- VCr2Ir5 (Immm): r²SCAN bulk modulus B 289 GPa
- hexagonal Hf₂TiZn₆ (P6/mmm, No. 191): r²SCAN bulk modulus B 118 GPa
- Ag2MnSnSe4 (Pmn21): r²SCAN+rVV10 bulk modulus B 50 GPa
- orthorhombic ZnSiAsP (I2₁2₁2₁, No. 24): r²SCAN bulk modulus B 85 GPa
- tetragonal ordered Sr₀.₈Ca₀.₂FeO₃ (P4/m, No. 83): r²SCAN+U bulk modulus B 166 GPa
- monoclinic Ba₃SrAu (Cm, No. 8): r²SCAN bulk modulus B 12 GPa
- monoclinic C₁₁H₁₆NO₅P (P2₁, No. 4): r²SCAN+rVV10 bulk modulus B 17 GPa
- AgReO4 (I41/a): r²SCAN bulk modulus B 48 GPa; vs expt.: bulk modulus 31 GPa
- triclinic Tm₄(Te₄O₁₀)(SO₄)₄ (P1̄, No. 2): r²SCAN bulk modulus B 29 GPa
- rhombohedral NdAu₃Al₇ (R3̄c, No. 167): r²SCAN bulk modulus B 111 GPa
- hexagonal SmPd₂Al₃ (P6/mmm, No. 191): r²SCAN bulk modulus B 121 GPa
- Sr4Bi2O (I4mm): r²SCAN+rVV10 bulk modulus B 40 GPa
- Y4SnBiSe2 (P2/m): r²SCAN+rVV10 bulk modulus B 68 GPa
- BiFeF6 (R-3): r²SCAN+U bulk modulus B 15 GPa
- orthorhombic AgNiPdO₄ (Imma, No. 74): r²SCAN+U bulk modulus B 150 GPa
- monoclinic La₂NiPN (P2₁/m, No. 11): r²SCAN bulk modulus B 99 GPa